Calculated properties

columbite-type NiV2O6 (space group Pbcn)
functional: r²SCAN+U
mass per unit volume: 4.81 g/cc
E_compound − E_competing phases: 7 meV atom⁻¹

Ta2Sb4O11 (space group P-1)
functional: HSE
computed minimum direct band gap: 3.86 eV

ScLaCaSi₂ (space group P4/mbm)
functional: r²SCAN
E_f: -0.65 eV per atom

ZrSn2O6 (space group P-31m), interstitial H
functional: r²SCAN, against HSE06's band edges
defect donor level below the conduction band edge: 0.47 eV
acceptor level above the VBM: 4.74 eV
energy separation between the deepest defect level and the nearest band edge: 0.47 eV
E_f(H_i⁺) at the VBM referenced to H₂(g): -2.68 eV

Mo₈Cu₁₅TlO₃₂ (space group C2)
functional: r²SCANh
mean atomic volume: 14.1 Å^3/atom

strontium dialuminate (space group C2/c)
functional: r²SCAN
elongation ratio of the Wulff shape: 1.16
flatness of the crystal's equilibrium form: 1.094
percentage of total facet area from the dominant form in the equilibrium morphology: 30 %
average surface energy γ_avg of the Wulff particle: 1.37 J m-2
ΔEf (5 nm particle): -3.173 eV per atom
ECS sphericity: 0.93

AuLaO₃ (space group C2/m)
functional: r²SCAN
computed bandgap: 2.23 eV

In₃Rh₂Ti₃(112̄1) surface (space group P6̄2m)
functional: r²SCAN
surface energy per unit area: 1.47 J m-2